Computed values

rubidium lithium zinc sulfide (RbLiZnS2) in F222 by HSE06 hybrid DFT -> lattice constant a 4.003 Å, lattice constant c 13.69 Å, density 3.361 g/cm³, mean distance to the nearest neighbour 2.623 Å, mean distance from Zn to its 4 nearest neighbours 2.399 Å
CaIr2Sn2 in P4/nmm, (110) surface, 4.4 Å film by PET-MAD-S 1.6 (machine-learned potential) -> surface energy 0.94 J/m²
tantalum molybdenum selenide (TaMo3Se8) in Imm2, Sc substitutional on Mo (site 2 of 2), 1 in 6 by HSE06+D3(BJ) (remark: doubtful: it includes the strain energy of another functional's geometry) -> substitution energy 0.20 eV
stannite Cu2CdSnS4 in I-42m, Sr substituting for Cd, 1 in 4 by DFT (PBEsol) -> lattice constant a 5.624 Å, lattice constant c 10.71 Å, mean distance from the doped site to its 4 nearest neighbours 2.768 Å, change in volume per atom 2.259 %